Calculated properties

When aqueous [TaO(C3H7NO2)(OH)3(H2O)] (distorted octahedral, singlet, ligand bound by 1 carboxyl O, protonated at amine N; ligand, in any protonation state: L-alaninate) is calculated with B3LYP-D4/C-PCM with no outer waters, the highest harmonic vibrational frequency is 3827 cm-1.
When the transition state of the gas-phase reaction Si(CH3)2(N(CH3)2)2 + Si(CH3)(OSiH3)3 → Si(CH3)3(N(CH3)2) + Si(OSiH3)3(N(CH3)2) (singlet path; second reactant: a molecular model of a methyl; surface modeled: a low-k organosilicate) is calculated with ωB97X-D3(BJ), the forming Si–N bond length is 1.81 angstrom and the Mayer bond order (MBO) of the Si–N bond being formed is 0.85.
We ran HSE06-D3(BJ)//r2SCAN+rVV10 with a CCSD(T) cluster correction on the reaction H(g) + Cl* → HCl(g) (abstraction by a radical) at a surface Si atom on Cl-covered Si(001)-2×1 (2.36 nm² cell) (remark: not checked against measurements) and found that its E_ads before reaction (negative = bound) is -0.01 eV, its reaction energy ΔE, separated reactants → separated products is -0.37 eV, its reaction energy from separated reactants to adsorbed products, before desorption is -0.54 eV and its product desorption energy is 0.17 eV.
When boron at an interstitial site in cubic aluminum arsenide (μi = μi(pure element) for every species) is calculated with HSE06 hybrid DFT (remark: a lower state may be missing; the guest may have taken a host atom's site; not checked against measurements), the defect formation energy at the valence band maximum (q = +3) is 2.42 eV.
We ran r2SCAN meta-GGA on an O atom (bonded to 2 In and 2 Zn at 2.00 to 2.21 Å) in amorphous phase of In-Ga-Zn-O with 3:1:1 cation stoichiometry (sample 4, generated by quenching, no defect introduced) (remark: such values missed their lab check; a learned potential made the glass) and found that its NQCC C_Q for ¹⁷O is 2.42 MHz and its electric-field-gradient (EFG) asymmetry η is 0.39.
We ran r2SCAN meta-GGA on the 12 O atoms (those within 4 Å of the defect) at an O vacancy holding one H (charge +1; as H on metal; the missing O was bonded to 2 In and 1 Ga; nearest metals Ga at 1.8 Å, In at 2.1 Å, In at 2.2 Å, Ga at 3.1 Å and Ga at 3.2 Å) in amorphous phase of In-Ga-Zn-O with 1:3:2 cation stoichiometry (remark: not checked against measurements; a learned potential made the glass; without the cell's charged background, about 0.2 eV higher per unit of positive charge) and found that its mean O 1s ΔBE (initial state, same atoms, defective minus defect-free) is 0.27 eV.
When gaseous ZrF3(thf) (name: trifluoro(tetrahydrofuran)zirconium) is calculated with ωB97M-V//ωB97X-D3(BJ) (remark: not checked against measurements), the adiabatic IP is 5.49 eV.
When La-doped tetragonal (P42/nmc) Hf₀.₅Zr₀.₅O₂ with La on 12.5% of cation sites and compensating vacancies on 3.12% of O sites (Hf₁₄Zr₁₄La₄O₆₂ SQS supercell, one configuration, matched to the polar phase's (111) plane at -2% biaxial strain, own lowest-energy orientation) is calculated with DFT-LDA (remark: not checked against measurements; the tetragonal cell is distorted, and is tetragonal only on average), the shortest cell edge in the pseudocubic setting is 5.097 angstrom, the middle pseudocubic lattice parameter is 5.106 angstrom and the largest pseudocubic lattice parameter is 5.107 angstrom.
When gaseous PtOCl2⁻ (doublet, anion of: dichlorooxoplatinum) is calculated with B2GP-PLYP-D3(BJ)//ωB97X-D3(BJ), the Eel(quartet) − Eel(doublet) is 0.10 eV.
When Ti(NMe2)4 adsorbed on a free monolayer of h-BN (not dissociated, surface concentration 0.74E14 cm-2) is calculated with r2SCAN+rVV10, the substrate deformation energy E_def,sub is 0.00 eV, the ΔE_def of the adsorbate is 0.08 eV, the interaction energy (E_int) of the distorted fragments, adsorbate and surface is -0.69 eV and the Ec^nl contribution to E_ads is -0.49 eV.
We ran B2GP-PLYP-D3(BJ)//ωB97X-D3(BJ) on the gas-phase dissociation MoCp2(OH) → MoCp2 + OH (remark: not checked against measurements) and found that its bond dissociation energy (BDE) at 0 K is 3.23 eV.
When gaseous TiCp (name: (cyclopentadienyl)titanium) is calculated with ωB97X-D3(BJ) (remark: a ground state's spin is unsure), the shortest center-to-ligand Ti-C distance is 2.346 angstrom and the longest centre–ligand distance r_max(Ti–C) is 2.412 angstrom.
We ran r2SCAN meta-GGA on an In atom (neighbours O at 2.11, 2.13, 2.16 and 2.31 Å; nearest metal Zn at 2.77 Å; 2.84 Å from the defect) with the most spin in its sphere at an O vacancy (charge +1; the missing O was bonded to 2 In, 1 Ga and 1 Zn; nearest metals Ga at 1.9 Å, Zn at 2.4 Å, In at 2.7 Å, In at 2.8 Å and Zn at 3.4 Å) in low-density a-InGaZnO₄ (ρ = 4.75 g/cm³) (remark: not checked against measurements; a learned potential made the glass; this method's Ga and In couplings were 30 to 70% too small in two measured radicals; the isotropic part lacks core polarization; this form is never the stable one in HSE06) and found that its A_iso(¹¹⁵In) is 2716 MHz, its ¹¹⁵In hyperfine interaction along the principal axis of weakest coupling is 2636 MHz, its ¹¹⁵In A-tensor principal value (middle by absolute value) is 2647 MHz and its ¹¹⁵In hyperfine coupling tensor principal component (largest in magnitude) is 2866 MHz.
When C on Si's site next to interstitial H in β-Si3N4 (P63/m) (charge +1, C1 symmetry, local vibrational mode: the 3rd highest of 5, shared by the defect's C and H) is calculated with r2SCAN meta-GGA, the ν_harm is 1207 cm-1, the harmonic wavenumber ν̃ with the defect's carbon-12 atom replaced by carbon-13 is 1201 cm-1 and the harmonic wavenumber after ¹⁴N → ¹⁵N isotope substitution at an N site 1.00 Å from the defect H atom is 1203 cm-1.
We ran HSE06 on r2SCAN geometries on an In atom (bonded to 5 O; 2.61 Å from the defect) at an O vacancy holding one H (charge +1; as H on metal; the missing O was bonded to 1 In, 2 Ga and 1 Zn; nearest metals Ga at 1.8 Å, Zn at 2.0 Å, Ga at 2.3 Å, In at 2.6 Å and In at 3.3 Å) in amorphous In-Ga-Zn oxide (In:Ga:Zn = 2:1:3) (remark: such values missed their lab check, which had only other elements; a learned potential made the glass) and found that its C_Q (e²qQ/h) of ¹¹⁵In is 268 MHz.
When gaseous C2H5 (name: ethyl radical) is calculated with PBE0-D3(BJ)//ωB97X-D3(BJ), the adiabatic IP is 8.16 eV.